DFT results

At the HSE06 ΔSCF on r²SCAN geometries level, As-site O adjacent to As-site O in AlAs (charge +2, atom: O with 3 Al at 1.89 to 1.93 Å, part of the defect) (remark: such values missed their lab check; one k-point can split like atoms by about 0.3 eV) shows an O 1s core-level binding energy shift relative to substitutional O on the As site in charge state +1 of 0.26 eV.
At the r²SCAN+rVV10 level, the reaction SiH2Cl2 → SiH2Cl* + Cl* (dissociative adsorption) on clean copper (100) surface (1.01 nm² cell) (remark: this method missed its lab check on barriers) shows an energy barrier measured from the adsorbed state of 0.21 eV, a ΔE<sub>TS</sub> with reactants at infinite separation as reference of -0.81 eV, an energy barrier of the reverse step of 0.86 eV and an overall reaction barrier, maximum energy rise from any state to a subsequent state of 0.21 eV.
At the HSE06 ΔSCF level, an O atom (bonded to 1 Si at 1.70 Å and 2 Al at 1.90 to 1.96 Å; 2.7 Å from the defect's centre; 0.8 Å into the amorphous Al2O3 from the interface at the Si face (0001) of 4H-SiC) at interstitial H (charge -1; 2.8 Å into the amorphous Al2O3 from the interface at the Si face (0001) of 4H-SiC) in a stack of Al2O3 on 4H-SiC(0001) (remark: atoms' shifts narrowly missed their lab check; one small model of the interface; includes a wider rearrangement of the stack; atoms move off their sites) shows an O 1s core-level shift relative to the same atom in the defect-free structure of 1.29 eV.
According to HSE06, B-site Co in cubic BN (charge +1, spin 1/2, about Cs symmetry, nucleus: N with 3 B at 1.52 to 1.57 Å and 1 Co at 1.74 Å, 1.74 Å from the atom with the most spin) has an isotropic part of the nitrogen-14 hyperfine tensor of 8.66 MHz, an axial part b of the ¹⁴N hyperfine interaction (A∥ = a<sub>iso</sub> + 2b) of 6.77 MHz, an e²Qq/h (¹⁴N) of -0.76 MHz, an EFG asymmetry parameter η of 0.86, a Voronoi spin population of the atom of 0.088 electrons and a net s-electron spin within the atom's projector augmented-wave sphere of 0.004 electrons.
According to r²SCAN+rVV10, anatase TiO2 with 1 Bi for Ti and 1 Ta for Ti in 16 formula units (lowest arrangement found, stress-free, space group P1, the ideal anatase cell's axes a ≤ b) (remark: this method missed its lab check; the cell is polar, so this may be a frozen ferroelectric's response) has a soft-mode frequency along the a axis of 252 cm-1, a soft-mode frequency ω<sub>s</sub> in the b direction of 230 cm-1, a soft phonon frequency for polarization along c of 300 cm-1, a soft-mode fraction of the ionic dielectric constant along a of 0.14, a Δε<sub>soft</sub>/ε<sub>ion</sub> along b of 0.17 and a fraction of the c-axis ionic permittivity due to the soft mode of 0.20.
At the HSE06 level, Hf-site Nb adjacent to an interstitial F atom in monoclinic HfO<sub>2</sub> [P2<sub>1</sub>/c] (charge -2, spin 1, about C1 symmetry, nucleus: Nb with 7 O at 2.07 to 2.33 Å, part of the defect and with the most spin) shows a Voronoi spin population of the atom of 1.482 electrons, a net s-electron spin within the atom's projector augmented-wave sphere of 0.010 electrons, a local p-channel spin population (PAW-sphere projection) of 0.013 electrons and a d-projected spin magnetization within the atom's PAW sphere of 1.418 electrons.
At the optB86b-vdW level, a bilayer of PtSSe (Se-Pt-S from the bottom) on PtSe2 in AbC BcA stacking (sites lettered from the bottom, anions in capitals, strained to a common lattice) (remark: not checked against measurements) shows a ΔV (top vacuum − bottom vacuum) of -702.6 mV, an interlayer shear mode (SM) frequency for rigid layers of 12.4 cm-1 and a layer-breathing phonon frequency with the layers treated as rigid of 26.8 cm-1.
According to r²SCAN+rVV10, a Pca2_1 HfO<sub>2</sub> (111) slab in vacuum (6 cation layers) (polar axis c, 1×2 cell, with 2 × (OH⁻ added on the positive face and H⁺ added on the negative face), doped with 2 La for Hf and 1 O vacancy per 90 Å² cell, dopants in the outermost cation layer at the polarization's positive face) (remark: this method missed its lab check) has a seg. energy w.r.t. mid-film (negative means favorable) of -2.366 eV per La.
At the transition-state theory on RPBE//r²SCAN+rVV10 level, the reaction Ge-H* + SiH2Cl2 → Ge-Cl* + SiH3Cl (ligand's swap with surface hydrogen) on H-passivated Ge(100)-(2×1), each dimer atom bonded to one H (1.28 nm² cell) (remark: not checked against measurements) shows a log rate (base 10, s⁻¹ per free site) with the gas at 1 Torr as the initial state, at 100 °C of -22.1, a log rate (base 10, s⁻¹ per free site) with the gas at 1 Torr as the initial state, at 200 °C of -17.1, a log rate (base 10, s⁻¹ per free site) with the gas at 1 Torr as the initial state, at 300 °C of -13.8 and a log rate (base 10, s⁻¹ per free site) with the gas at 1 Torr as the initial state, at 400 °C of -11.4.
At the ωB97M-V/SMD//B3LYP-D4 level, the aqueous cleavage of the Si-N bond of Si(OH)3-NHSiH3 (a cluster model of silicon nitride) by HF (6 further explicit waters, etchant at 1 mol/L, associative path) (remark: this method missed its lab check; the change with temperature is unreliable; ωB97M-V's Si-N barriers are far below those from measured etch rates) shows an overall free-energy barrier ΔG‡ (80 °C, largest climb from the reactants or any earlier minimum) of 56.6 kJ mol⁻¹ and a log10 of the pseudo-first-order Eyring rate constant per bond in s⁻¹ at 80 °C and 1 mol/L etchant of 4.5.
At the r²SCAN ΔSCF on r²SCAN+rVV10 geometries level, a C atom (bonded to H and 2 C; one of 3 alike) of intact adsorbed phenol on bare Si(100), with buckled dimers (p(2×2)) (coverage 0.85 per nm²) (remark: not checked against measurements) shows a core-level C 1s binding-energy shift (relative to C bonded to H and 2 C in gaseous phenol, a mean over 3 such atoms) of -1.08 eV, an initial-state part of the C 1s shift (relative to C bonded to H and 2 C in gaseous phenol, a mean over 3 such atoms) of 0.84 eV and a final-state (screening) part of the C 1s shift (relative to C bonded to H and 2 C in gaseous phenol, a mean over 3 such atoms) of -1.92 eV.
According to r²SCAN+rVV10, monoclinic (P21/c) Hf0.5Zr0.5O2 with Y on 9.38% of the cation sites and V on 9.38% of the cation sites (stress-free, one quasi-random Hf13Zr13Y3V3O64 cell) has an effective coordination number of vanadium of 4.4, an average bond length of V of 1.819 Å, an effective coordination number of oxygen of 3.1 and an average bond length of O of 2.083 Å.
According to BEEF-vdW on rescaled rev-vdW-DF2 geometries, atomic boron incorporated interstitially just below the (110)-oriented W surface (1.8 B atoms/nm², most stable site up to 2.15 Å deep) (remark: the same calculation in rev-vdW-DF2 missed its lab check on pure metals) has a boron absorption energy (gas reference: BH<sub>3</sub> minus 3/2 H<sub>2</sub>, negative for exothermic uptake) of 0.16 eV and an energy relative to the B adatom of 1.20 eV.
At the HSE06-D3(BJ)//r²SCAN+rVV10 level, the reaction O-W(NtBu)2(NMe2)* + H → O-W(NtBu)2* + HNMe2 (ligand's removal by a hydrogen atom; following O-H* + W(NtBu)2(NMe2)2 → O-W(NtBu)2(NMe2)* + HNMe2; the grafted W is bonded to one O of the surface) on α-cristobalite SiO2(101) with 4.9 single silanols per nm² (1.63 nm² cell) shows a calculated thin-slab band gap including surface states before the reaction of 5.09 eV, an E<sub>HOMO</sub> − E<sub>vac</sub> of the slab before the reaction step of -6.15 eV, an E<sub>LUMO</sub> − E<sub>vac</sub> of the slab before reaction of -1.06 eV, a calculated thin-slab band gap including surface states at the transition state of 2.36 eV, a calculated thin-slab band gap including surface states after the reaction and removal of any gaseous product of 3.30 eV and an E<sub>HOMO</sub> (slab, vs. vacuum, after reaction, any gas product removed) of -5.94 eV.
At the r²SCAN+rVV10 level, the band of the bend of OH bonded to two Zn (mixed with the bend of OH bonded to Ga; the higher in wavenumber of 2 such; one mode per cell) at the reacting site before the step O-H* + O-SiH3* → (O)2SiH2* + H2 (earlier: SiH3(NiPr2) binds at O-H and loses NiPr2 as HNiPr2) on amorphous InGaZnO<sub>4</sub> with 6.9 OH/nm² (1.2 nm² cell) (remark: one small patch, and a learned potential made the glass) shows a proportion of the band due to the named motion of 63 %.
At the r2SCAN level, InP (F-43m) with Hg on 6.25% of the In sites (1.2×10²¹ cm⁻³) (periodic array of neutral dopants, at the undoped r2SCAN+rVV10 lattice, no spin-orbit coupling) (remark: the same calculation in HSE06 missed its lab check) shows a calculated change in E<sub>g</sub> on adding as many holes to the undoped host in jellium of 0.024 eV, an absorption-edge upshift ΔE (undoped host + jellium, same hole concentration p) of 0.541 eV, an optical effective mass of the undoped host with the same number of holes in a jellium background of 0.547 mₑ and an unscreened intraband plasma energy ħω_p of the undoped host cell charged with an equal number of holes in jellium of 1.76 eV.
At the rev-vdW-DF2 level, CoCp2 adsorbed on bare Rh(111) (coverage 1.01 per nm², intact) (remark: the same calculation in r2SCAN+rVV10 missed its lab check; partly dissociated, with a bond stretched by over 18%) shows a binding energy to the surface (negative if bound) of -2.88 eV.
According to r²SCAN+rVV10 on rescaled rev-vdW-DF2 geometries, Sc in place of one Zr atom 1.1 Å below the Si-terminated ZrSi2(021) surface (axes c < a < b) (remark: the same calculation in rev-vdW-DF2 missed its lab check on pure metals) has a substitutional energy of Sc at the Zr site (μ_Sc and μ_Zr from the pure solids) of 0.19 eV and an impurity segregation energy, E(this site) − E(same site type 4.6 Å deep) of -0.22 eV.
At the HSE06 on r²SCAN+rVV10 geometries level, a freestanding Hf<sub>0.5</sub>Zr<sub>0.5</sub>O<sub>2</sub> membrane with (010) faces and 6 cation layers, derived from the monoclinic P21/c polymorph (Hf and Zr in alternate planes, with 1 × (3 O replaced by 2 N) on each face per 27 Å² cell) (remark: not checked against measurements) shows an abs(E<sub>vac</sub>(top face) − E<sub>vac</sub>(bottom face)) of 0.10 eV and a ΔIP vs. bare film (bulk VBM reference, mean of both surfaces) of -2.14 eV.
At the rev-vdW-DF2 on r²SCAN+rVV10 geometries level, the reaction In-O + HBr → In-Br + H-O of one molecule with one In-O bond in non-crystalline In<sub>2</sub>O<sub>3</sub> (at one 2.19 Å bond picked as typical, with the attacked In bonded to 6 O, and the leaving O to 4 In at angles of 97°, 98° and 99° to the bond) (remark: the same calculation in r2SCAN+rVV10 missed its lab check on reaction energies; a learned potential made the glass; other bonds change too; the search is unsure in glasses with a metal; the molecule falls apart with no barrier) shows a reaction energy relative to the gas-phase molecule and the pristine glass (negative = exothermic) of 1.23 eV.
At the r2SCAN level, Al-site Zn adjacent to Al-site Zr in alpha-Al<sub>2</sub>O<sub>3</sub> (charge 0) (remark: such values missed their lab check, which had only other elements) shows an initial-state Al 2p core-level binding energy shift relative to the pristine crystal for an atom 2.8 Å from the defect center of -0.09 eV, an initial-state contribution to the Al 2p XPS binding-energy shift from the pristine crystal, averaged over 2 atoms 2.9 Å from the defect centre of -0.09 eV and an initial-state contribution to the Al 2p XPS binding-energy shift from the pristine crystal, averaged over 2 atoms 3.0 Å from the defect centre of 0.03 eV.
At the PBEsol level, the band of the rock of NH2 bonded to Si (3 modes per cell) at the reacting site before the step N-H* + Hf(NMe2)4 → N-Hf(NMe2)3* + HNMe2 on NH<sub>2</sub>/NH-terminated amorphous Si<sub>3</sub>N<sub>4</sub> (4.3 NH<sub>2</sub>/nm², 4.3 NH/nm²) (1.2 nm² cell) (remark: such values missed their lab check in r2SCAN+rVV10; one small patch, and a learned potential made the glass) shows a mean harmonic wavenumber weighted by IR intensity of 851 cm-1.
According to r2SCAN, a hydroxyl's H at interstitial H (charge -1; with two electrons trapped on metals) in In-Ga-Zn oxide (amorphous, 1:3:2 metal atomic ratio) (remark: such values missed their lab check, which had only other elements; a learned potential made the glass; some sites may ionize in a larger cell; some sites include a lasting rearrangement of the glass; most sites are probably less stable than at charge +1) has a magnitude of the ²H NQCC C_Q, 33-site average of 0.250 MHz, a ²H quadrupole coupling e²qQ/h (C_Q), smallest magnitude among 33 sites of 0.106 MHz, a max. absolute ²H QCC (C_Q, 33 sites) of 0.302 MHz, a site-to-site variation in the absolute ²H quadrupole coupling constant C_Q (1σ, 33 sites) of 0.048 MHz, a ²H quadrupole coupling e²qQ/h (C_Q), average magnitude over the 8 sites with the H-bearing O bonded to 1 Ga and 1 Zn of 0.270 MHz and a size of the quadrupole coupling C_Q of ²H (mean over the 7 sites where its O is bonded to 1 In, 1 Ga and 1 Zn) of 0.240 MHz.
At the rev-vdW-DF2 with spin-orbit coupling level, an antiparallel bilayer of CdCl2 on SnSe2 in AbC BaC stacking (sites lettered from the bottom, anions in capitals, strained to a common lattice) (remark: not checked against measurements) shows an energy of the valence band top at the Gamma point measured from the vacuum level above of -6.026 eV, a contribution of layer 1 from the bottom to the valence band maximum of 100 %, a contribution of layer 2 from the bottom to the valence band maximum of 0.00 %, an energy of the conduction band bottom at M with the top-side vacuum level set to zero of -5.392 eV, a fraction of the CBM state localized on layer 1 from the bottom of 99 % and a fraction of the CBM state localized on layer 2 from the bottom of 1 %.
According to rev-vdW-DF2 on r²SCAN+rVV10 geometries, the reaction Zr-O + NH3 → Zr-NH2 + H-O of one molecule with one Zr-O bond in non-crystalline Zr<sub>2</sub>Al<sub>2</sub>O<sub>7</sub> (at one 2.03 Å bond picked for a low transition state and for a low product, with the attacked Zr bonded to 7 O, and the leaving O to 1 Al and 2 Zr at angles of 104° and 129° to the bond) (remark: not checked against measurements; a learned potential made the glass; other bonds change too; the search is unsure in glasses with a metal) has an energy of the unreacted molecule adjacent to the bond vs. the isolated molecule and guest-free glass of -0.11 eV.
At the harmonic transition-state theory on RPBE//rev-vdW-DF2 level, the dissociation of adsorbed SiCl<sub>3</sub>F into adsorbed SiCl<sub>3</sub> and F on the Si/Ti-terminated Ti<sub>5</sub>Si<sub>3</sub>(0001) surface (remark: the program warned about an electronic state; the barrier may be too low, as DFT didn't follow the whole path) shows a log10 of the forward rate coefficient in s⁻¹ at 200 °C of 9.9, a log10 of the forward rate coefficient in s⁻¹ at 300 °C of 10.4, a log10 of the forward rate coefficient in s⁻¹ at 400 °C of 10.7, a log10 of the reverse rate constant in s⁻¹ at 300 °C, per site at unit coverages of -2.4 and a log10 of the reactive sticking coefficient at 300 °C of 0.0.
According to r²SCAN with half a core hole, an O atom (of a hydroxyl; neighbours Ga at 1.83 Å (which has 4 O), Zn at 2.01 Å (5 O); H at 1.008 Å; 1.01 Å from the defect) at interstitial H (charge +1; as a hydroxyl; nearest metals Ga at 2.3 Å, Ga at 2.4 Å, Zn at 2.5 Å, Zn at 2.6 Å and Ga at 3.1 Å) in amorphous In-Ga-Zn oxide (In:Ga:Zn = 1:4:1) (remark: such values missed their lab check; a learned potential made the glass) has an O K-edge absorption onset shift relative to the same atom without the defect of 2.01 eV and an O K-edge absorption centroid shift relative to the same atom without the defect of 1.44 eV.
At the TASK on r²SCAN geometries level, InGaZnO4 (R3m) with Si on 4% of the Zn sites (4.9×10²⁰ cm⁻³) (crystal with Ga and Zn in separate layers, periodic array of neutral dopants, at the undoped r2SCAN lattice, site symmetry m, no spin-orbit coupling) (remark: not checked against measurements) shows a shift of the valence band maximum on doping, referenced to the host atomic cores of -0.021 eV, a retained spectral weight at the valence band maximum (VBM) of 82 %, a Si contribution to the valence band maximum of 0.0 %, an energy shift of the bottom of the conduction band on doping, with the cores of the host atoms lined up of -0.079 eV, an unfolded weight at the conduction band edge E<sub>c</sub> of 99 % and a Si share of the CB edge of 0.2 %.
According to rev-vdW-DF2, Al(C2H5)3 adsorbed on Al-terminated Al3Ta(110) precovered with 17.2 Al per nm² (1.4 nm² cell) has a Bader net charge Q<sub>ads</sub> of -0.20 e, a work function change upon adsorption, ΔΦ of 0.06 eV and a highest adsorbate normal-mode frequency (harmonic approximation) of 2985 cm-1.
According to r²SCAN+rVV10, a single Ru adatom on two layers of pseudomorphic Ag on Pt(111) (remark: this method missed its lab check on metal adatoms; the slab's magnetism may be an artefact; the added element's arrangement is assumed) has a ΔE<sub>ads</sub> from the free atom (negative = exothermic) of -2.707 eV.
At the HISS level, an interstitial Fe atom in GaN (net spin 4 μB at charge +2 and 3 μB at charge +1) (remark: from an extrapolated curve; such barriers missed their lab check, and real ones can be far lower) shows a hole capture barrier E<sub>b</sub> (classical, CCD, initial charge state q = +1) of 0.91 eV.
At the RPBE//r²SCAN+rVV10 level, the ligand transfer F* + HCl → Cl* + HF, which hands Cl to the added Ga atom (originally bonded to 6 F) on GaF<sub>3</sub>(01-12) with a single GaF<sub>3</sub> unit added (2.01 nm² cell) (remark: r2SCAN+rVV10 missed its lab check on barriers; a barrierless path may exist; a surface atom is also pulled from its site; the saddle may be that of another motion) shows an energy barrier from the adsorbed state of 0.52 eV, a saddle-point energy relative to the separated reactants of 0.53 eV and an energy barrier of the back reaction from the adsorbed products of 1.80 eV.